DFT results

compound, case, method, d(Ge–O) for the bond to the leaving group [angstrom], Ge–F distance to the incoming group [angstrom], angle between the newly bound group and the leaving group at the reaction center [°]
second intermediate (Int2) for HF2⁻ attack on GeCl(OH)2-OGeH3 (a cluster representing GeO2) leading to Ge–O bond rupture in water, "3 further explicit waters, etchant at 1 mol/L, associative path; at this point: adduct", B3LYP-D4/C-PCM, 1.996, 1.834, 177